Calculated properties

With PBEsol, we obtain for RuCo in Cm an energy of formation of 0.2 eV/atom.
With PBE, we obtain for Ge4 Ir2 Ni1 Pt1 in Pm, #6 an energy of formation of -0.4 eV/atom.
With PET-OMat-S (machine-learned potential), we obtain for MnCoS in F-43m (at 3 GPa) a volume of 13 Å³/atom.
With PET-OMat-S (machine-learned potential), we obtain for C2 Re5 Sc1 Sn2 in I4/mmm, #139 an elastic constant C44 of 37.60 GPa.